DFT results

Within ωB97M-V//r2SCAN+rVV10, the reaction Ga(C2H5)2* → GaC2H5* + H* + C2H4(g) (β-hydride elimination; the group's β H atom goes to a surface Ga atom that is three or more bonds from its site) at two bonded surface atoms (Ga-H and As-Ga(C2H5)2) on otherwise clean GaAs(110) surface (1.35 nm² slab cell) (remark: not checked against measurements) is found to have a reaction energy (to the separated products) of 1.49 eV, a reaction energy (to the adsorbed products, before desorption) of 0.88 eV and a desorption energy of the gaseous product of 0.61 eV. the dissociation of adsorbed ScBr3 to adsorbed ScBr2 and Br on Sc/Si-terminated ScSi(010) (unit cell with c < a < b) was studied in r2SCAN+rVV10//rev-vdW-DF2 (remark: this method puts whole depositions too far uphill), where its reaction energy (each species adsorbed separately) equals 0.43 eV. Within RPBE//rev-vdW-DF2, H2O* decomposition to OH* + H* over Ir(111) in the presence of coadsorbed ethylcyclopentadienyl (EtCp) at 1.9 nm⁻² (simulation cell of 1.61 nm² in the surface plane) (remark: not checked against measurements) is found to have a reaction energy (each species adsorbed separately) of 0.14 eV. Within RPBE//rev-vdW-DF2, the reaction SiHCl3* → SiHCl2* + Cl* on Ni/Si-terminated NiSi(111) precovered with 7.8 Ni per nm² (1.16 nm² cell) (remark: not checked against measurements; an adsorbed state may be short-lived; it may split as it lands) is found to have a reaction energy (each species adsorbed separately) of -1.04 eV. The etch step (*GeF)(*Si)2SiF + F(g) → (*GeF)(*Si)SiF2 + *Si• (F• breaking the Si-Si back bond) on Si0.5Ge0.5(100)-(2×1) with one F per dimer atom (r(Si–F) 1.59 Å, r(Si–Si) 2.35 and 2.36 Å, r(Si–Ge) 2.47 Å in the initial state, 1.22 nm² cell) was studied in RPBE//r2SCAN+rVV10 (remark: not checked against measurements; its electronic state is in doubt; one random arrangement of the alloy), where its reaction energy (from the separated reactants to the product) equals -3.23 eV and its reaction energy (from the separated reactants to the product, at the best site found) equals -3.41 eV. Within rev-vdW-DF2, HfH(NH2)Cl* dissociation into HfHCl* and NH2* on the Hf/N-terminated HfN(100) surface (remark: this method puts whole depositions too far uphill) is found to have a reaction energy (each species adsorbed separately) of 0.81 eV. Within rev-vdW-DF2//r2SCAN+rVV10, the etch step (*Ge)(*GeF)GeF2 + Br(g) → (*Ge)GeBrF2 + *GeF• (Br• breaking the Ge-Ge chain bond; once the site has reacted with 1 F2) on Ge(110) terminated with one F per outermost Ge atom (lateral cell area of 1.36 nm²) (remark: not checked against measurements; without the halogen atom's spin-orbit coupling) is found to have a reaction energy (from the separated reactants to the product) of -1.52 eV. cleavage of adsorbed cyclo[CH(SiI2)CHCHCHCH] into adsorbed cyclopentadienyl and adsorbed SiI2 on the mixed Co/Si-terminated CoSi2(110) surface was studied in rev-vdW-DF2 (remark: not checked against measurements; an adsorbate has partly split), where its reaction energy (each species adsorbed separately) equals 0.05 eV.